Calculated properties

Formula & Symmetry & Case & Theory & Remark & Result \\
\hline
Hf$_2$MoO$_6$ & P-1 & - & r2SCAN+U & - & theoretical bandgap 1.54 eV \\
Y$_4$MgS$_7$ & Cm & - & r2SCAN meta-GGA & signs depend on the cell's orientation & second-order non-linear optical coefficient d32 3.17 pm/V; second-order non-linear optical coefficient d13 2.48 pm/V; second-order non-linear optical coefficient d12 -2.09 pm/V; second-order non-linear optical coefficient d33 0.51 pm/V; second-order non-linear optical coefficient d31 0.41 pm/V; second-order non-linear optical coefficient d11 -0.34 pm/V \\
NaAsF$_6$ & Fm-3m & hole transport & r2SCAN + SOC & The holes are so heavy that they may hop rather than move in bands, which the calculation assumes & maximum power factor per unit relaxation time (PF/τ) at room temperature 20 ×10¹⁰ W/(m K² s); maximum power factor per unit relaxation time (PF/τ) at 600 K 18 ×10¹⁰ W/(m K² s); maximum power factor per unit relaxation time (PF/τ) at 900 K 15 ×10¹⁰ W/(m K² s) \\
Sb2SeS2 & C2/m & - & r2SCAN and r2SCAN+rVV10 & - & electronic dielectric constant 10.6; ionic dielectric constant 32.3; optical index n 3.26; birefringence Δn 1.197; electronic zero-frequency reflectivity R(0) 0.282; electronic polarisability 24.1 Å³ per formula unit \\
defect chalcopyrite HgGa$_2$Se$_4$ & I-4 & hole transport & r2SCAN + SOC & - & thermopower S with 1e+18 carriers/cm³ at room temperature 429 μV K⁻¹; thermopower S with 1e+19 carriers/cm³ at room temperature 252 μV K⁻¹; thermopower S with 1e+20 carriers/cm³ at room temperature 142 μV K⁻¹; thermopower S with 1e+21 carriers/cm³ at room temperature 67 μV K⁻¹ \\
Ba$_4$ZrTi$_3$O$_{12}$ & I4mm & - & HSE06 hybrid DFT & - & electronic dielectric constant 4.84; optical index n 2.20; birefringence Δn 0.057; electronic zero-frequency reflectivity R(0) 0.141; electronic polarisability 35.9 Å³ per formula unit \\
BaP10 & Cmc21 & at 600 K & r2SCAN meta-GGA & - & lattice thermal conductivity κ$_L$ in the a direction 2.3 W/(m K); lattice contribution to the b-axis thermal conductivity 0.41 W/(m K); κ$_{lat}$ (c axis) 0.94 W/(m K) \\
CuBS$_2$ & P2$_1$ & - & r2SCAN + SOC & The undoped crystal's own electrons and holes change the coefficient by 10 μV/K or more up to 10¹⁸ per cm³ at 900 K, and the second set's often at heavier doping and lower temperature too. Those values hang on the gap, and on giving electrons and holes the same relaxation time. r2SCAN usually makes a gap too narrow. HSE06 gives these bands a gap of 1.96 eV & intrinsic carrier concentration at 600 K 4.4e+15 per cm³; intrinsic carrier concentration at 900 K 3.9e+17 per cm³ \\
CsNa$_3$P$_4$O$_{12}$·4H$_2$O & Imm2 & - & r2SCAN meta-GGA & - & square of the largest thickness-shear coupling factor k 2.8 %; maximum effective transverse piezoelectric stress constant of a clamped thin film 0.12 C m⁻²; energy-harvesting figure of merit FOM_max 0.35 GPa \\
KMn(SeO$_4$)$_2$ & P-1 & - & HSE06 hybrid DFT & - & electronic dielectric constant 2.93; optical index n 1.71; birefringence Δn 0.144; electronic zero-frequency reflectivity R(0) 0.069; electronic polarisability 16.6 Å³ per formula unit \\
CeCdAsO & P4/nmm & T/K = 300 & r2SCAN meta-GGA & - & lattice thermal conductivity κ$_L$ in the a direction 2.8 W/(m K); lattice contribution to the b-axis thermal conductivity 2.8 W/(m K); κ$_{lat}$ (c axis) 1.4 W/(m K) \\
Ag$_3$Sc$_3$TiSe$_8$ & R-3m & - & HSE06 hybrid DFT & - & electronic dielectric constant 8.72; optical index n 2.95; birefringence Δn 0.309; electronic zero-frequency reflectivity R(0) 0.244; electronic polarisability 59.2 Å³ per formula unit \\
Sn$_4$As$_3$ & R-3m & - & r2SCAN+rVV10 & - & rms atomic displacement of tin per Cartesian direction at 298 K 0.108 Å; rms atomic displacement of arsenic per Cartesian direction at 298 K 0.098 Å \\
Zn$_4$SiS$_6$ & Cc & - & r2SCAN meta-GGA & - & square of the largest thickness-shear coupling factor k 0.6 %; maximum effective transverse piezoelectric stress constant of a clamped thin film 0.15 C m⁻²; energy-harvesting figure of merit FOM_max 0.25 GPa \\
BaCa2(CO3)2F2 & Cmcm & at 600 K & r2SCAN meta-GGA & - & frequency at 50% cumulative lattice thermal conductivity 58 1/cm; frequency at 90% cumulative lattice thermal conductivity 353 1/cm \\
Sc3Mg4Al & Immm & - & r2SCAN meta-GGA & - & T$_c$ assuming an effective Coulomb repulsion μ* of 0.10 0.00 K; T$_c$ assuming an effective Coulomb repulsion μ* of 0.16 0.00 K \\